Computed values

- second intermediate in the aqueous cleavage of the In-O bond of [In(OH)3-OSi(OH)3]⁻ (a cluster model of a silicate of In) by H2O2 (keeping its O-O bond), 3 further explicit waters, etchant at 1 mol/L, a path on which the metal first binds the new group; at this point: with the bond whole and a new group other than water on the metal: ωB97M-V/SMD//B3LYP-D4 Wiberg bond index of the In–O bond to the leaving group 0.23, intrinsic atomic orbital (IAO) charge on the In center 1.56 e, IAO atomic charge on the departing O atom -0.89 e
- HfCp(NMe2)3 adsorbed on bare AlN(10-10), coverage 0.59 per nm², reacted: split into HfC9H17N2 (on Al and N) and C2H6N (on Al), 1 Hf-N bond opened: RPBE-D3//r2SCAN+rVV10 (remark: not checked against measurements; other products may be lower) energy change on reactive adsorption of the gas-phase molecule (negative if exothermic) -4.58 eV
- N on S's site beside N on S's site across the layer in free-standing monolayer 2H-MoS2: HSE06 (remark: not checked against measurements) E_f(q=0), references N2 gas and α-S 3.87 eV
- adsorbate-free Cu (111) facet, surface Cu atom (bonded to 9 Cu, and to O of the adsorbate; 0.1 Å above the adsorbate-free surface's top heavy atom) beside intact adsorbed ethylene glycol, θ = 1.14 nm⁻²: r2SCAN ΔSCF on r2SCAN+rVV10 geometries Cu 2p3/2 core-level binding energy (CLBE, Fermi-level reference, aligned to one measured peak) 932.42 eV, XPS chemical shift of Cu 2p3/2 from the substrate component -0.38 eV, Cu 2p3/2 initial-state shift vs. the substrate line -0.38 eV, Cu 2p3/2 final-state shift vs. the substrate line 0.00 eV
- LaRh3Si2 (space group P6/mmm), at the r2SCAN equilibrium geometry: r2SCAN average Fermi velocity 8.26 ×10⁵ m/s
- gaseous Sn(tfac)2, tfac: trifluoroacetylacetonato: ωB97M-V//PBE0-D3(BJ) ground-state multiplicity 1
- one H atom captured in an O vacancy in a-InGaZnO_x (In:Ga:Zn = 4:2:3), mean over sites, Fermi level at the conduction band minimum, against ½O2 and ½H2: HSE06 (relaxed in HSE06) (remark: a learned potential made the glass; not checked against measurements; some of its traps are shallow in r2SCAN, and may ionise in a larger cell) formation energy in charge state -1 4.62 eV
- reaction Ru(tmm)* → Ru* + tmm* on Ru(0001), tmm: trimethylenemethane: rev-vdW-DF2 (remark: this method puts whole depositions too far uphill) ΔEr (each adsorbed species calculated separately) -0.32 eV
- bare (100) surface of TiN, ordered monolayer of the amine C6H7N (R-NH2 → RNH2*, R = phenyl), 4.48 molecules/nm², 2 per cell: rev-vdW-DF2 (remark: this kind of calculation missed its lab check) ML thickness (top atom of uncoated substrate to top atom of film, leaving out H) 5.7 Å
- gas-phase dissociative ionization e⁻ + Mo(CO)3(PMe3) → Mo(CO)3 + PMe3⁺ + 2 e⁻: ωB97M-V//ωB97X-D3(BJ) (remark: not checked against measurements) minimum energy thermochemically required for the reaction at 0 K 9.50 eV
- an O vacancy near the interface of amorphous HfO2 on amorphous InGa3Zn2O8, 1.0 Å into the amorphous HfO2 from interface 1, total charge 0, reaction: the O vacancy + H2 → 2 H on its cations: HSE06 (remark: one path at one site in one model; the H2 is bound to the site; an end point may not be fully relaxed; more than one step, with one saddle converged; the path dips below its end; not checked against measurements) reverse barrier 1.59 eV
- ligand redistribution BCl3(g) + AlH3(g) → BHCl2(g) + AlH2Cl(g): transition-state theory with Eckart tunneling on PW6B95-D3(BJ)//ωB97X-D3(BJ) (remark: not checked against measurements; in ωB97M-V at 300 °C it's limited by collisions, so only an upper bound; overstated, as the saddle lies below the reactants; a second search found a slower path, over a saddle) log10 of the high-pressure-limit rate constant (cm³ molecule⁻¹ s⁻¹) at 100 °C -9.3, log10 of the high-pressure-limit rate constant (cm³ molecule⁻¹ s⁻¹) at 200 °C -9.3, log10 of the high-pressure-limit rate constant (cm³ molecule⁻¹ s⁻¹) at 300 °C -9.3, log10 of the high-pressure-limit rate constant (cm³ molecule⁻¹ s⁻¹) at 400 °C -9.2
- interstitial hydrogen near the interface of a pseudomorphic Si0.75Ge0.25 layer on Si(001), 1.3 Å deep in the Si from interface 1, bonds to 2 Si at charge +1 vs. 1 Si at charge -1: r2SCAN (remark: one site in one model; a metastable level in HSE06; the same calculation in HSE06 missed its lab check) ε(+1/0) − E_VBM, Si0.75Ge0.25 0.37 eV, ε(0/-1) − E_VBM, Si0.75Ge0.25 0.24 eV
- gaseous Cu(OAc), name: (acetato)copper: CCSD(T)//ωB97X-D3(BJ) (remark: not checked against measurements) vertical ionization energy 9.15 eV, ionization energy (adiabatic) 8.71 eV, electron affinity (vertical) 0.83 eV, electron affinity (adiabatic, anion rearranged) 1.07 eV, VDE of the rearranged anion 1.93 eV
- reaction H2* → 2 H* on Si-terminated tetragonal MoSi2(112) precovered with 16.9 Si per nm², 1.24 nm² surface supercell: harmonic transition-state theory on RPBE//rev-vdW-DF2 (remark: the surface itself rearranges; the layer rearranges into a lower form than its reference; the layer has a lower arrangement that the search missed; counts from the reactant's rearranged layer) 200 °C forward rate constant, log10(k/s⁻¹) 3.5, 300 °C forward rate constant, log10(k/s⁻¹) 4.7, 400 °C forward rate constant, log10(k/s⁻¹) 5.5, log10 kb (s⁻¹ per site, unit coverages) at 300 °C -3.6
- GaAs, defect pair of an arsenic antisite on the gallium site and a missing gallium atom, charge -1, atom: As with 4 As at 2.49 to 2.51 Å, part of the defect: r2SCAN ΔSCF (remark: such values missed their lab check; one k-point can split like atoms by about 0.3 eV) As 3d BE shift due to initial-state effects, relative to the perfect lattice 1.78 eV
- rutile TiO2 codoped with 1 La_Ti and 1 Ta_Ti per 8 f.u., lowest-energy arrangement identified, zero stress, space group P1, ideal rutile cell setting with a ≤ b: PBEsol (remark: the same calculation in PBEsol on the r2SCAN+rVV10 structure missed its lab check; the rutile cell is partly reconstructed) optical dielectric constant along the a axis 5.12, b-axis optical permittivity 5.19, high-frequency dielectric constant along c 6.31
- reaction Ti(CH3NCH2)(N(CH3)2)2(Cp)* → Ti(N(CH3)2)2(Cp)* + CH3NCH2* on Al-terminated γ-TiAl(110): r2SCAN+rVV10//rev-vdW-DF2 (remark: this method puts whole depositions too far uphill; the slab's lower magnetic state isn't used) ΔEr (each adsorbed species calculated separately) -1.39 eV
- the reaction CHC(O)O* → CC(O)O* + H* on Ir(211): rev-vdW-DF2 (remark: not checked against measurements) ΔEr (each adsorbed species calculated separately) -0.48 eV
- HfCl4 adsorbed on Ge(111), with one Cl on each top Ge atom, coverage 0.80 per nm², intact: RPBE-D3//r2SCAN+rVV10 (remark: not checked against measurements) ΔE_ads (negative means binding) -0.31 eV
- the gas-phase reaction CrO3 → CrO2 + O: a collision-limit estimate on ωB97M-V//PBE0-D3(BJ) (remark: not checked against measurements; unsure, as CCSD(T) disagrees) log₁₀ of the upper-bound high-pressure-limit rate coefficient in s⁻¹ at 200 °C -23.7, log₁₀ of the upper-bound high-pressure-limit rate coefficient in s⁻¹ at 300 °C -16.4, log₁₀ of the upper-bound high-pressure-limit rate coefficient in s⁻¹ at 400 °C -11.3
- Al/Rh-terminated RhAl(110) surface with adsorbed Al(N(CH3)2)2Cl: RPBE//rev-vdW-DF2 (remark: the same calculation in rev-vdW-DF2 missed its lab check on binding energies) adsorption free energy in the harmonic approximation at 200 °C and 10 Pa 0.46 eV, adsorption free energy in the harmonic approximation at 300 °C and 10 Pa 0.77 eV, adsorption free energy in the harmonic approximation at 400 °C and 10 Pa 1.09 eV
- Ir_Ru in a-Ru37Ta37N26, mean across local environments, one per site: PBEsol on r2SCAN geometries (remark: not checked against measurements; a learned potential made the glass; only 1 site gave a value; sites were chosen for an easy hop of the host's atom) binding energy of the solute–V_Ru pair at neighbouring sites (positive = bound) 0.06 eV, Ea(vacancy hop) − Ea(Ru self-hop), from barrier difference minus vacancy binding 0.09 eV
- aqueous oxidation of the Si-H bond of SiH(SiH3)2-H (a cluster model of silicon) by H2O2 with F⁻, +3 explicit H2O, [preassociated etchant] = 1 M, stepwise oxidation: ωB97M-V/C-PCM//B3LYP-D4 (remark: this method missed its lab check; the change with temperature is unreliable) decadic logarithm of the Eyring–Polanyi rate per bond in s⁻¹ at 80 °C with the pre-formed etchant complex at 1 mol dm⁻³ -7.1